First-principles data

| formula | case | method | remark | result |
|---|---|---|---|---|
| clean Ru(0001) | bis(ethylcyclopentadienyl)ruthenium adsorbed on a full inhibitor layer of isopropanol (bound by iPrOH → C3H7O* + ½ H2; 3.8 per nm²), less one molecule per cell,, cell footprint 1.57 nm² | r2SCAN+rVV10 | - | d_min(C_molecule–Ru_surface) 2.39 Å; height of the precursor's Ru relative to the undisturbed layer's topmost non-H atom 0.7 Å; total Bader charge of the adsorbed molecule -0.07 e |
| a-Si₃N₄ with 4.3 NH₂/nm² and 4.3 NH/nm² | reaction [C5H9O2]* + Ru(EtCp)2 → EtCp* + [C5H9O2]Ru(EtCp) (Ru(EtCp)2 = bis(ethylcyclopentadienyl)ruthenium) at a full inhibitor layer of pivalic acid (bound by tBuCOOH + NH2* → C5H9O2* + NH3; 3.4 per nm²), less one molecule per cell,, cell footprint 1.16 nm² | optB88-vdW//r2SCAN+rVV10 | not checked against measurements; from a constrained structure, not a true saddle; its edge-sharing tetrahedra may be unusually reactive; one patch of a glass that a learned potential made; the slab has a lower form | transition-state energy relative to the separated reactants 5.16 eV; activation energy from the adsorbed state 6.27 eV |
| amorphous InGaZnO4 | Ga atom (bonded to 4 O; 3.90 Å from the defect) at an O vacancy holding one H (charge +1; as H on metal; the missing O was bonded to 2 Ga and 1 Zn; nearest metals Ga at 1.8 Å, Zn at 1.8 Å, Ga at 2.9 Å, Zn at 3.8 Å and Ga at 3.9 Å) | HSE06 on r2SCAN geometries | such values missed their lab check; a learned potential made the glass | ⁷¹Ga quadrupolar coupling constant C_Q -9.0 MHz |
| Si₄O₅N₂/Si(001) interface | Si atom (bonded to 1 O at 1.65 Å and 3 Si at 2.34 to 2.38 Å; 5.0 Å from the defect's centre; 2.3 Å into the Si from the interface) at interstitial H (charge 0; spin moment 1 μB; 0.4 Å into the Si from the interface) in a stack | HSE06 hybrid DFT | one small model of the interface | Si IAO charge (ground state) 0.45 e |